Calculated properties

At the r2SCAN+rVV10 level, Mn₂InTiTe₅ in P3, trigonal (remark: the magnetic order is undecided) shows a maximum local magnetic moment of 4.42 μ_B, a spontaneous magnetization of 0.09 T, a magnitude of the spin polarization at the Fermi level of 9 % and an energy change from FM to the most stable non-FM ordering of -205 meV per magnetic atom. According to r2SCAN+rVV10, ScHfC₂N₅ in P1̄, triclinic has a ΔEf of -0.99 eV atom⁻¹. According to DFT (r2SCAN), WC-type TaN has a crystallographic density Dx of 15.03 g/cc, an energy above the convex hull of competing phases of 22 meV per atom, a cohesive energy of 7.71 eV atom⁻¹ and a N(EF) of 0.03 per eV per atom. As measured, TaN (hexagonal, P-62m) has a cohesive energy of 7.8 eV per atom (atomization enthalpy at 298 K, thermochemical cycle). As measured, TaN (phase not stated) has a density of 14.1 g/cm³ (X-ray density). According to DFT (r2SCAN), Y₂AgIn₂ in C2/m, monoclinic has a ΔEf of -0.52 eV atom⁻¹. According to DFT (r2SCAN), Mn₂Co₁₂P₇ in P6̄, hexagonal has a crystallographic density Dx of 7.41 g/cc, an energy above the convex hull of competing phases of -2 meV per atom, a cohesive energy of 4.65 eV atom⁻¹ and a N(EF) of 0.22 per eV per atom. At the DFT (r2SCAN) level, TiFeRhSn in F4̄3m, cubic shows a net magnetic moment μ of 0.00 μ_B/atom. At the DFT (r2SCAN) level, CaMgFeTe₃ in Pm, monoclinic shows a crystallographic density Dx of 4.80 g/cc, an energy above the convex hull of competing phases of 126 meV per atom and a cohesive energy of 3.46 eV atom⁻¹. According to r2SCAN+U, Ti4O7 in P1 has an energy gain ΔE of the lowest spin order identified, collinear or noncollinear, vs. the candidate's own order of 0.0 meV per magnetic atom, an energy gain of noncollinear order at fixed geometry of 0.0 meV per magnetic atom, a stabilisation energy of non-collinear magnetic order with respect to the lowest-energy collinear order of 0.0 meV per magnetic atom, an energy gain of noncoplanar order over the lowest coplanar or collinear state of 0.0 meV per magnetic atom, an energy of the FM state above the lowest magnetic order (collinear or noncollinear) of 2 meV per magnetic atom and a μ₀M (noncollinearity allowed) of 0.00 T. According to r2SCAN+rVV10, Tl₂MoSe₄ in Pnma, orthorhombic has a crystallographic density Dx of 6.50 g/cc, an energy above the convex hull of competing phases of 91 meV per atom and a cohesive energy of 3.52 eV atom⁻¹. According to r2SCAN+rVV10, Au₂SbI in P4/mmm, tetragonal has a volume per atom of 28.6 Å^3/atom. At the DFT (r2SCAN) level, FeN in F4̄3m, cubic shows a maximum local magnetic moment of 3.18 μ_B, a spontaneous magnetization of 0.00 T and an energy change from FM to the most stable non-FM ordering of -261.2 meV per magnetic atom. According to r2SCAN+U, Y₂Cr₂O₇ in I4₁/a, tetragonal has a ΔEf of -2.95 eV atom⁻¹. According to DFT (r2SCAN), MnAl₂Sn in Pmmn, orthorhombic has a maximum local magnetic moment of 3.23 μ_B, a spontaneous magnetization of 0.00 T, a magnitude of the spin polarization at the Fermi level of 0.00 % and an energy change from FM to the most stable non-FM ordering of -102 meV per magnetic atom. According to PBEsol+DMFT at 600 K, paramagnetic, MnVO₃ in Pnma, orthorhombic has a largest unscreened (instantaneous) local moment along one axis within DMFT of 4.85 μ_B, a maximum persistent local magnetic moment along one axis in the paramagnetic state (DMFT) of 4.83 μ_B and a PM-phase electronic gap within DMFT of 1.2 eV. According to r2SCAN+rVV10, BiSbSe₄ in I4₁/acd, tetragonal has a net magnetic moment μ of 0.00 μ_B/atom. At the G0W0 from HSE06 level, Cu2MgO4 in Fd-3m (start: HSE06) shows a G0W0 quasiparticle band gap with an HSE06 starting point of 2.59 eV, a G0W0/HSE06 lowest spin-allowed direct bandgap of 3.13 eV, a CBM exchange splitting (G0W0, HSE06 starting point) of 3.35 eV and a splitting between majority- and minority-spin valence band edges in HSE06-based G0W0 of 0.21 eV.